DFT results

crystal	space group	theory	remark	net spin moment [Bohr magnetons per atom]
Mg2Ga2PN5	Imm2	r²SCAN+rVV10	-	0.00
Cr2Si	Pnma	r2SCAN meta-GGA	-	0.01
YAl3N4	Pmn2_1	r2SCAN meta-GGA	-	0.00
MnS2	R-3m	r²SCAN+rVV10	-	0.00
SrTi3Ag5	Cmcm	r2SCAN meta-GGA	-	0.00
CuFe(BO3)2	R-3	r²SCAN+U	-	0.30
AgCo2O4	Imma	r²SCAN+U	-	0.14
FeCrS3	R3c	r2SCAN meta-GGA	-	0.00
Y2Sc3Ni3	P2_1/c	r2SCAN meta-GGA	the magnetic order is undecided	0.07
BePtSe3	Pm	r²SCAN+rVV10	-	0.00
VMn4H5	I4/m	r2SCAN meta-GGA	-	0.98
TiMn2Rh	P4/mmm	r2SCAN meta-GGA	the magnetic order is undecided	0.57
La2NiSnS6	Pmn2_1	r²SCAN+rVV10	-	0.00
ScAl4Bi4	P-3m1	r²SCAN+rVV10	-	0.00
Zn2TiTe4	P4/mmm	r²SCAN+rVV10	-	0.10
GaSi2Sb	P-42m	r²SCAN+rVV10	-	0.00
K4CuSb3	I2_12_12_1	r2SCAN meta-GGA	-	0.00
Ba4Mn2TaSbO11F	Cm	r2SCAN meta-GGA	-	0.00
NdHfAl2	R-3m	r2SCAN meta-GGA	4f moments left out	0.02
Sc6RuTe2	P-62m	r2SCAN meta-GGA	-	0.00
Ca4TiSi4O14·5H2O	P1	r²SCAN+rVV10	-	0.00
Mg2GeS4	Pnma	r²SCANh	-	0.00
Sr4Ni2O7	P2_1/c	r²SCAN+U	the magnetic order is undecided	0.15
Ni2ZnAs2	R-3m	r²SCAN+rVV10	-	0.00
LiMn2Zn	F-43m	r2SCAN meta-GGA	-	0.01
NiGa2ZrN4	P31m	r2SCAN meta-GGA	-	0.00
CsCd4Fe5S12	P1	r2SCAN meta-GGA	-	0.00
Ti2RuO6	P-42_1m	r²SCAN+U	-	0.00
NdCoSi	I4_1md	r2SCAN meta-GGA	4f moments left out	0.00
Te2S3	P3_221	r2SCAN meta-GGA	-	0.00
Fe2Al9	P2_1/c	r2SCAN meta-GGA	the magnetic order is undecided	0.08
Bi2GeS5	C2/c	r²SCAN+rVV10	-	0.00